Computed values

Experimentally, LiCl (NaCl structure, Fm-3m) has a Young's modulus of 47.97 GPa (polycrystal, 298 K, Voigt-Reuss-Hill average of single-crystal constants, from single-crystal elastic constants). Experimentally, LiCl (rock salt, Fm-3m) has a shear modulus of 20.04 GPa (300 K, Hill average of single-crystal constants, ultrasonic pulse). wurtzite LiCl was studied in r2SCAN+rVV10, where its shear modulus μ equals 9 GPa and its modulus of elasticity equals 24 GPa. Within r2SCAN, ErMn6Sn6 in P6/mmm is found to have a shear modulus μ of 50 GPa and a modulus of elasticity of 119 GPa. TiSnS2 in R-3m was studied in r2SCAN, where its shear modulus μ equals 26 GPa and its modulus of elasticity equals 68 GPa. Ta5W2 in R-3m was studied in r2SCAN+rVV10, where its shear modulus μ equals 82 GPa and its modulus of elasticity equals 220 GPa. Within r2SCAN, Gd4N2Se3 in C2/m is found to have a shear modulus μ of 38 GPa and a modulus of elasticity of 96 GPa. NaPt2Se3 in P63mc was studied in r2SCAN+rVV10, where its shear modulus μ equals 19 GPa and its modulus of elasticity equals 49 GPa. Mn2Fe(PO4)3 in Pm was studied in r2SCAN+U, where its shear modulus μ equals 42 GPa and its modulus of elasticity equals 102 GPa. Within r2SCAN, Cs2AgVS4 in Fddd is found to have a shear modulus μ of 7 GPa and a modulus of elasticity of 19 GPa. Tb3WO6(BO3) in P63 was studied in r2SCAN, where its shear modulus μ equals 67 GPa and its modulus of elasticity equals 174 GPa. V3N2 in R-3c was studied in r2SCAN, where its shear modulus μ equals 137 GPa and its modulus of elasticity equals 357 GPa. Within r2SCAN+rVV10, MgHg2CdSe4 in I-42m is found to have a shear modulus μ of 14 GPa and a modulus of elasticity of 38 GPa. BiTi2O6 in P-31m was studied in r2SCAN, where its shear modulus μ equals 31 GPa and its modulus of elasticity equals 87 GPa. Within r2SCAN, ScTi9N9 in P-1 is found to have a shear modulus μ of 171 GPa and a modulus of elasticity of 420 GPa. HfTi5N6 in C2/m was studied in r2SCAN+rVV10, where its shear modulus μ equals 191 GPa and its modulus of elasticity equals 471 GPa. Within r2SCAN, BaPtAu in P-6m2 is found to have a shear modulus μ of 20 GPa and a modulus of elasticity of 55 GPa. Ti3O3N2 in Cmcm was studied in r2SCAN, where its shear modulus μ equals 92 GPa and its modulus of elasticity equals 238 GPa. ScPtAl5 in P4/mmm was studied in r2SCAN, where its shear modulus μ equals 67 GPa and its modulus of elasticity equals 168 GPa. Within PBEsol, CdGa7Al8Sb16 in P1 is found to have a shear modulus μ of 23 GPa and a modulus of elasticity of 60 GPa. Within r2SCAN, Hf2ZrGe2 in Cmmm is found to have a shear modulus μ of 91 GPa and a modulus of elasticity of 224 GPa. Within PBEsol, Hf4C3 in R-3m is found to have a shear modulus μ of 105 GPa and a modulus of elasticity of 265 GPa. Within r2SCAN, AgAu4Sn in C2/m is found to have a shear modulus μ of 19 GPa and a modulus of elasticity of 53 GPa. As measured, CaWO4 (I41/a) has a Young's modulus of 96 GPa. As measured, CaWO4 (tetragonal, I41/a) has a shear modulus of 37.23 GPa (293 K, Hill average of single-crystal elastic constants). CaWO4 in P2/c was studied in r2SCAN, where its shear modulus μ equals 36 GPa and its modulus of elasticity equals 94 GPa. In3AsTe3 in Cm was studied in r2SCAN+rVV10, where its shear modulus μ equals 18 GPa and its modulus of elasticity equals 45 GPa. Within r2SCAN, Y4Sb3 in I-43d is found to have a shear modulus μ of 34 GPa and a modulus of elasticity of 88 GPa.